First-principles data

crystal	space group	method	remark	result
orthorhombic Al4SnSiO10	Amm2, #38	rigid-ion Morse (force field)	doubtful: it relaxed to a cell whose proportions differ from the given one's by over 8%	shear modulus (Hill average) 74.90 GPa; Young's modulus (Hill average) 199.5 GPa; highest zone-centre vibration of the computed cell 959.4 cm⁻¹; Poisson's ratio (Hill average) 0.332; longitudinal speed of sound in a polycrystal 8.345 km/s; transverse speed of sound in a polycrystal 4.185 km/s
cubic Ag3W	Fm-3m, #225	vdW-DF-cx	-	bulk modulus 169 GPa